r2SCAN-D4//ωB97X-D3(BJ) run on gas-phase dissociative ionization e⁻ + Si(OEt)4 → Si(OEt)3 + OEt⁺ (rearranged) + 2 e⁻ (remark: not checked against measurements) finished: thermochemical reaction threshold ΔE(0 K) = 11.38 eV
B2GP-PLYP-D3(BJ)//ωB97X-D3(BJ) run on Cl atom elimination from GaCl₂(OSiH₃) upon gas-phase electron capture to leave the GaCl(OSiH₃)⁻ anion (remark: not checked against measurements) finished: thermochemical reaction threshold ΔE(0 K) = 1.23 eV
ωB97M-V//ωB97X-D3(BJ) run on gas-phase dissociative ionization e⁻ + Fe(CO)3(NCMe) → Fe(CO)3 + MeCN⁺ + 2 e⁻, NCMe: acetonitrile (remark: not checked against measurements) finished: thermochemical reaction threshold ΔE(0 K) = 13.03 eV
ωB97M-V//ωB97X-D3(BJ) run on dissociative ionization of gas-phase POCl₂ by electron impact to give PCl₂⁺ + O + 2e⁻ (remark: not checked against measurements) finished: thermochemical reaction threshold ΔE(0 K) = 13.28 eV
ωB97M-V//ωB97X-D3(BJ) run on gas-phase dissociative electron attachment e⁻ + Zr(NHMe)(OMe)3 → Zr(OMe)3 + NHMe⁻ (remark: not checked against measurements) finished: thermochemical reaction threshold ΔE(0 K) = 3.47 eV
ωB97M-V//ωB97X-D3(BJ) run on gas-phase dissociative ionization e⁻ + TeCl(SMe) → Te(SMe) + Cl⁺ + 2 e⁻ (remark: not checked against measurements) finished: thermochemical reaction threshold ΔE(0 K) = 15.59 eV
r2SCAN-D4//ωB97X-D3(BJ) run on gas-phase dissociative electron attachment e⁻ + IrCp(CO)(PF3) → Ir(CO)(PF3) + Cp⁻ (remark: not checked against measurements) finished: thermochemical reaction threshold ΔE(0 K) = 2.58 eV
r2SCAN-D4//ωB97X-D3(BJ) run on reaction MoO₂Cl₂(g) + e⁻ → MoO₂Cl⁺(g) + Cl⁻(g) + e⁻ (remark: not checked against measurements) finished: thermochemical reaction threshold ΔE(0 K) = 10.04 eV
PBE0-D3(BJ)//ωB97X-D3(BJ) run on loss of Cl⁻ from VCl₃(NCO) on gas-phase electron attachment to leave neutral VCl₂(NCO) (remark: not checked against measurements) finished: thermochemical reaction threshold ΔE(0 K) = -0.44 eV
CCSD(T)//ωB97X-D3(BJ) run on gas-phase dissociative ionization e⁻ + CF3C≡CH → CF3CC + H⁺ + 2 e⁻, parent molecule: 3,3,3-trifluoropropyne finished: thermochemical reaction threshold ΔE(0 K) = 19.36 eV
B2GP-PLYP-D3(BJ)//ωB97X-D3(BJ) run on the gas-phase ion-pair formation e⁻ + InMe2(CH2tBu) → InMe2⁻ + CH2tBu⁺ (rearranged) + e⁻ (remark: not checked against measurements) finished: thermochemical reaction threshold ΔE(0 K) = 7.81 eV
r2SCAN-D4//ωB97X-D3(BJ) run on the gas-phase dissociative electron attachment e⁻ + Sn(OEt) → Sn + OEt⁻ (remark: not checked against measurements; an atom's spin-orbit lowering may be too small) finished: thermochemical reaction threshold ΔE(0 K) = 1.54 eV
ωB97M-V//ωB97X-D3(BJ) run on dissociative ionization of gas-phase BH₂(OH) by electron impact to give BH(OH)⁺ + H + 2e⁻ (remark: not checked against measurements) finished: thermochemical reaction threshold ΔE(0 K) = 11.28 eV
ωB97M-V//ωB97X-D3(BJ) run on the gas-phase ion-pair formation e⁻ + GaCl2(AsH3) → GaCl2⁻ + AsH3⁺ + e⁻ (remark: not checked against measurements) finished: thermochemical reaction threshold ΔE(0 K) = 6.92 eV
PBE0-D3(BJ)//ωB97X-D3(BJ) run on the gas-phase dissociative electron attachment e⁻ + POF → PF + O⁻ (remark: not checked against measurements) finished: thermochemical reaction threshold ΔE(0 K) = 5.40 eV
CCSD(T)//ωB97X-D3(BJ) run on the gas-phase dissociative ionization e⁻ + TiOI → TiI + O⁺ + 2 e⁻ (remark: not checked against measurements; a large triples correction) finished: thermochemical reaction threshold ΔE(0 K) = 20.83 eV